Computed values

[r2SCAN] aluminum hydride [Cmcm]: formation energy per atom = -0.06 eV per atom; vs lab value: AlH3 (R-3c): formation enthalpy = -12 kJ/mol, or -0.031 eV/atom (298 K, calorimetry)
[r2SCAN] BLa3N2O3 [Pnma]: formation energy per atom = -2.73 eV per atom